Ca3Cu2O4Br2 (space group #139) / r²SCAN+rVV10 / magnetization M: 0.0 μB per atom
Rb2Tl2In (space group P1) / r²SCAN+rVV10 / magnetization M: 0.0 μB per atom
CuAlBr4 (cuprous aluminum tetrabromide) (space group #112) / r²SCAN+rVV10 / magnetization M: 0.0 μB per atom
Li2ZnGeS4 (space group #82) / DFT-HSE06 / magnetization M: 0.0 μB per atom
NaBe2(BO3)F2 (sodium beryllium borate fluoride) (space group #5) / r²SCAN+rVV10 / magnetization M: 0.0 μB per atom
Fe2ScS4 (space group #12) / DFT-PBE / magnetization M: 0.0 μB per atom
Ag2HgF12 (space group R-3) / DFT-PBE / magnetization M: 0.0 μB per atom
MgSn(OH)6 (space group #146) / r²SCAN+U+rVV10 / magnetization M: 0.0 μB per atom